Computed values

1. aluminium diboride in P6/mmm, compare: mixture: RPBE volume in RPBE 8.75 Å³ per atom, formation energy in RPBE -0.035 eV per atom; vs experiment: formation enthalpy -16 kcal/mol, or -0.231 eV/atom (298 K)
2. LiInF$_{4}$ in Pbcn: r2SCAN, with faces that a learned potential relaxed and DFT didn't formation energy of a 5 nm particle, from slabs that a learned potential relaxed and DFT didn't -2.889 eV per atom
3. Hf2AuB3 in P-3m1: r²SCAN density 13.27 g/cm³, energy above competing phases 72 meV/atom, cohesive energy 6.68 eV/atom, states at Fermi level 0.28 per eV per atom
4. BaTcO3 in Pm-3m: HSE06 computed band gap 2.75 eV
5. Heusler Ru$_{2}$ZrSn: r²SCAN shear modulus 115 GPa, Young's modulus 291 GPa
6. In17RuMo2SbO36 in P1: HSE06 computed band gap 2.38 eV
7. K4Sc14S21 in C2/m: r²SCAN formation energy -2.13 eV per atom
8. CsHgBr$_{3}$ in Pm$\bar{3}$m: r2SCAN+rVV10 shear modulus 12 GPa, Young's modulus 31 GPa